First-principles data

Q: What does rev-vdW-DF2 give for Al substituting for Sn (5-fold site) in Sr2Rh4ZnSn3 [P-4m2] (16.7% Al)?
A: The DOS within ~0.4 eV of EF is 0.476 states/eV per atom.

Q: What does DFT-r2SCAN give for Co₇Ge₃Si [No. 156]?
A: The DOS within ~0.4 eV of EF is 0.782 states/eV per atom, the electron spin polarization in an energy window around EF is -43.63 % and the highest spin magnetic moment among all atomic sites is 1.845 Bohr magnetons.

Task: estimate the HISS result for a neutral As vacancy in GaAl3N3As [P3m1] (32-atom cell).
Answer: DOS within ~0.4 eV of EF 0.120 states/eV per atom

Task: estimate the HISS result for neutral Si on the Sn site (SiSn) (site 4 of 6) in ordered Sn₀.₆Ge₀.₁Si₀.₃ [No. 1] (30-atom cell).
Answer: DOS within ~0.4 eV of EF 0.052 states/eV per atom